With r2SCAN, we obtain for thorium orthogermanate (ThGeO4) in P4/nbm, tetragonal a formation energy per atom of -3.0 eV atom⁻¹. Calculations on Na3Sb7 in P63mc, hexagonal (NSP calculation) with r2SCAN yield a formation energy per atom of -0.2 eV atom⁻¹. With PBE, we obtain for Te2TlTm in R-3m, rhombohedral (remark: 4f levels left out) a calculated energy band gap of 0.7 eV. With a study of an altermagnet's splitting in HSE06 (with r2SCAN+rVV10's k-mesh correction), we obtain for Cl7MnW in P42/mmc, tetragonal (remark: from a coarse k-mesh) a mean altermagnetic spin-splitting energy calculated with the HSE06 hybrid functional of 0.117 eV. With r2SCAN, we obtain for Cd2Gd in P6/mmm, hexagonal a magnetic moment of 2.6 Bohr magnetons per atom. With r2SCAN+rVV10, we obtain for Ba6PbSn2 in P-62m, hexagonal a volume per atom of 44 Å3/atom. With r2SCAN, we obtain for Cs2LiInF6 in P-3m1 a volume per atom of 18 Å3/atom. Calculations on Li3Ni2O6Sb in C2/m, monoclinic with r2SCAN yield a formation energy per atom of -1.8 eV atom⁻¹. Calculations on Ge2O7PdSr2 in Cmcm, orthorhombic with r2SCAN yield a formation energy per atom of -2.1 eV atom⁻¹. With r2SCAN+rVV10, we obtain for Cu2PbS4Si in P3121, trigonal a density of 5.17 g/cm^3, a signed distance to the hull of all other phases (positive above) of 14 meV/atom and a cohesion energy of 4.14 eV atom⁻¹. Experiment gives Cu2PbS4Si (α, trigonal) a density of 5.0664 g/cm³ (calculated from X-ray cell). Calculations on F6K2NbV in I4/m, tetragonal with PBE yield a formation energy per atom of -2.4 eV atom⁻¹. Calculations on rubidium tantalate (RbTaO3) in P4mm, tetragonal with r2SCAN yield a density of 6.44 g/cm^3, a signed distance to the hull of all other phases (positive above) of 25 meV/atom and a cohesion energy of 6.27 eV atom⁻¹.